formula  space group  case  functional  remark  result
freestanding (010)-oriented monoclinic HfO2 (P21/c) thin film with a thickness of 3 cation layers  -  bare  HSE06 on r²SCAN+rVV10 geometries  not checked against measurements; it may have no barrier to the lower form; only metastable; the k-mesh can miss a band edge  mean IE of the two faces 8.42 eV; depth of the conduction band minimum below the vacuum level, averaged over both faces 3.47 eV; calculated electronic band gap (counting any surface states) 4.95 eV
α-cristobalite SiO2(101) surface with 4.9 single silanol groups per nm²  -  O atom (bonded to C and Ti; one of 4 alike) of intact adsorbed Ti(OEt)4, coverage 0.61 per nm²  r²SCAN ΔSCF on r²SCAN+rVV10 geometries  not checked against measurements  core-level O 1s binding-energy shift (relative to O bonded to C and Ti in gaseous Ti(OEt)4) 0.29 eV; initial-state part of the O 1s shift (relative to O bonded to C and Ti in gaseous Ti(OEt)4) 0.88 eV; final-state (screening) part of the O 1s shift (relative to O bonded to C and Ti in gaseous Ti(OEt)4) -0.59 eV
gaseous trimethylsilane (SiHMe3)  -  C atom (bonded to 3 H and Si; one of 3 alike), isolated molecule  r²SCAN on r²SCAN+rVV10 geometries  -  C Bader charge (ground state) -0.76 e; Bader charge of C with the core hole (hole charge included) -1.40 e
conversion of Si(OH)(CH3)2(OSiH3) and HF to SiF(OH)(CH3)2 and SiH3(OH) in an aqueous medium  -  undissociated molecules at 1 mol/L in pure water, no explicit solvent  ωB97M-V/SMD//B3LYP-D4  checked against only a few measurements; the continuum hydrates HF too weakly  free energy of reaction ΔG_r (T = 25 °C) -35.9 kJ/mol; electronic energy of reaction -30.5 kJ/mol
α-SnO  P4/nmm  interstitial Au, with the pure elements as reservoirs  rev-vdW-DF2 with HSE06 band edges  an unsure finite-size correction; a lower state may be missing; not checked against measurements  ΔH_f (E_F = E_VBM + E_g/2) 2.46 eV; equilibrium charge state for a mid-gap Fermi level 1 e
supported cluster of 2 tantalum atoms on bare β-Mo2N(001)  -  lowest form found, unreacted with the surface  DFT (PBEsol)  the same calculation in r2SCAN+rVV10 missed its lab check; rests on an intact structure that is metastable against reacting with the surface  energy per atom to break the cluster up completely into isolated adatoms on the surface 0.22 eV; energy cost of splitting off one atom as an isolated adatom 0.43 eV; energy per atom relative to the bulk metal 1.65 eV; binding energy per atom relative to free atoms (positive = bound) 7.28 eV
hexafluoroacetylacetone (enol) adsorbed on bare θ-TaN(0001), ending in Ta  -  coverage 1.12 per nm², intact  vdW-DF2  the same calculation in r2SCAN+rVV10 missed its lab check; the surface is metastable, as it has a lower form; at best metastable, as a reacted form is lower in r2SCAN+rVV10  E_slab+ads − E_slab − E_ads,free -3.29 eV
isolated neutral Ba–La diatomic system  -  lowest electronic state found, relative to the separate atoms  scalar-relativistic PBE0  not checked against measurements  E_int at R = 0.35 Å 11012.5 eV; E_int at R = 0.4 Å 7585.0 eV; E_int at R = 0.45 Å 5404.5 eV; E_int at R = 0.5 Å 3829.3 eV; E_int at R = 0.6 Å 2090.6 eV; E_int at R = 0.7 Å 1268.1 eV
β-phase Ga2O3 (010) facet with a hydroxyl layer of 5.8 terminally bound and 5.8 bridge-bonded OH per nm²  -  surface O atom (bonded to H and Ga, and to Ga of the adsorbate; donating an H bond to O; 0.4 Å below the adsorbate-free surface's top heavy atom; one of 2 alike) beside the adsorbed product of the step (O)2GaEt* + H2O → (O)2Ga(OH)* + C2H6 (earlier: GaEt3 binds at O-H and loses Et as C2H6, then the grafted group loses Et as C2H6 to another O-H), coverage 0.73 per nm²  r²SCAN on r²SCAN+rVV10 geometries  the product may have lower forms  O Bader charge (ground state) -1.30 e; Bader charge of O with the core hole (hole charge included) -0.86 e
gas-phase dissociative electron attachment e⁻ + AsH2(NMe2) → AsH(NMe2) + H⁻  -  -  PBE0-D3(BJ)//ωB97X-D3(BJ)  not checked against measurements  minimum energy thermochemically required for the reaction at 0 K 2.15 eV
Ge  Fd-3m, cubic  Si solute atom at an Ge lattice site, coherent TB on (111),, charge 0  r²SCAN (VASP)  -  relaxation volume far from the fault -3.2 Å³
gas-phase Si2H6 oxidative addition at (TMM)Ru(CO)2 forming (TMM)Ru(SiH3)2(CO)2  -  tmm: trimethylenemethane  PW6B95-D3(BJ)//ωB97X-D3(BJ)  the same calculation in ωB97M-V missed its lab check on activation energies  298 K activation enthalpy for the singlet channel measured from the separated-reactant asymptote -28.1 kJ/mol
loss of one F atom from adsorbed CCF3 to the Ir(111) surface, leaving CCF2* and F*  -  -  optB88-vdW//rev-vdW-DF2  the same calculation in rev-vdW-DF2 missed its lab check  forward activation barrier from the adsorbed reactant 1.11 eV
gas-phase dissociative electron attachment e⁻ + Hf(tBu)(OMe)3 → Hf(OMe)3 + tBu⁻  -  -  ωB97M-V//ωB97X-D3(BJ)  not checked against measurements  minimum energy thermochemically required for the reaction at 0 K 3.08 eV
diamond cubic Si  Fd-3m, cubic  Sc_{i} defect, charge +2, spin 1/2, about C3v symmetry, nucleus: Si with 4 Si at 2.35 to 2.36 Å, 4.55 Å from the atom with the most spin, mean of 3 alike  HSE06 hybrid DFT  rough, as it's sensitive to the k-mesh; the isotropic part lacks core polarization  weakest principal silicon-29 hyperfine coupling -9.52 MHz; ²⁹Si A-tensor principal component of second-largest magnitude -9.62 MHz; ²⁹Si principal hyperfine coupling constant of largest magnitude -10.6 MHz
gas-phase ion-pair formation e⁻ + GeH(OMe)3 → Ge(OMe)3⁺ + H⁻ + e⁻  -  -  PBE0-D3(BJ)//ωB97X-D3(BJ)  not checked against measurements  minimum energy thermochemically required for the reaction at 0 K 9.86 eV